1. copper(II) chloride, freestanding sheet, +1% in-plane biaxial strain: CHGNet 0.3.0 (machine-learned potential) energy relative to the unstrained cell 0.818 meV/atom, mean in-plane stress, positive in tension 0.286 N/m
2. ordered Mo0.5W0.5Te2, freestanding sheet, +0.75% in-plane biaxial strain: PET-MAD-S 1.6 (machine-learned potential) energy relative to the unstrained cell 1.275 meV/atom, mean in-plane stress, positive in tension 0.734 N/m
3. ZrTiSnSe6, freestanding sheet, +2.4% in-plane biaxial strain: MACE-MPA-0 (machine-learned potential) energy relative to the unstrained cell 9.365 meV/atom, mean in-plane stress, positive in tension 1.419 N/m
4. ZrNb2MoN4 [P2/m], -0.8% strain applied along the [010] axis: MACE-MPA-0 (machine-learned potential) energy relative to the unstrained cell 0.869 meV/atom, uniaxial stress, positive in tension -3.138 GPa